Calculations on ZnMgO2 in P4/nmm, No. 129 with r2SCAN yield a volume of 9.5 Å³ per atom. With HISS, we obtain for the point defect Ni(Ta) (site 2 of 2) in 4Hb-TaSe2 in P6_3/mmc, No. 194 (1 out of 12) (remark: doubtful: the cells may be in different spin or electronic states, so their differences needn't come from the stated change) a net spin moment of the cell of 4.906 μB.